First-principles data

r2SCAN meta-GGA predicts that a neutral Hf vacancy in HfSn2SiO8 (I-4m2) (48-atom cell) has a net magnetic moment of the simulation cell (spin only) of 4 μB and a highest spin magnetic moment among all atomic sites of 0.431 μB.
PBEsol+D3 predicts that a neutral missing iodine atom in CaI2 (R-3m) (36-atom cell) (remark: doubtful: the run may have ended in a false, metastable or unconverged electronic or spin state) has a net magnetic moment of the simulation cell (spin only) of 0.000 μB and a highest spin magnetic moment among all atomic sites of 0.000 μB.
mBEEF predicts that a gold-on-aluminum substitution in Rh2O3(II)-type Al2O3 (1 in 16) has a net magnetic moment of the simulation cell (spin only) of 1.999 μB and a highest spin magnetic moment among all atomic sites of 0.874 μB.
DFT-LDA gives a neutral Mg vacancy (next to 10 Mg and 2 Mn) in Mg14MnGa (P-6m2) (48-atom cell) (remark: doubtful) a net magnetic moment of the simulation cell (spin only) of 10.79 μB.
DFT (PBEsol) gives a neutral missing cobalt atom in CoNi3Al2 (P4mm) (24-atom cell) (remark: doubtful) a net magnetic moment of the simulation cell (spin only) of 2.663 μB.
r2SCAN meta-GGA gives a neutral cobalt-on-scandium antisite in Sc2CoAl3 (P6_3/mmc) (36-atom cell) (remark: doubtful) a net magnetic moment of the simulation cell (spin only) of 1.359 μB.
r2SCAN+D3(BJ) gives a phosphorus-on-oxygen substitution in AuOCl (R-3) (1 in 12) a net magnetic moment of the simulation cell (spin only) of 1 μB and a highest spin magnetic moment among all atomic sites of 0.311 μB.
DFT (PBEsol) predicts that Ni substituting for Ga in Ga2SiO5 (Cmcm) (25% Ni) has a net magnetic moment of the simulation cell (spin only) of 1 μB and a highest spin magnetic moment among all atomic sites of 0.698 μB.